Simulation summary

anisotropic Eliashberg theory in PBEsol run on L12 Zn3Nb (Pm-3m, No. 221) finished: T_c obtained by solving the anisotropic Eliashberg equations = 0.0 K
r2SCAN run on Al2Pd5Y (I4/mmm, No. 139) finished: net magnetization = 0.0 μB/atom
r2SCAN run on KSr2Cu2Cl2 (P-6m2) finished: volume per atom = 27 Å³/atom
a calculation of effective masses (r2SCAN on HSE06's structure, without spin-orbit coupling) run on PbAs2O6 (P-31m) finished: average hole effective mass (r2SCAN) = 0.65 m0, m*_DOS,e = 0.38 m0, electron effective mass in the lightest direction = 0.37 m0, electron effective mass in the heaviest direction = 0.43 m0, splitting between the lowest and next conduction bands at the conduction band minimum = 2.35 eV, density of states effective mass of holes m_dh = 1.11 m0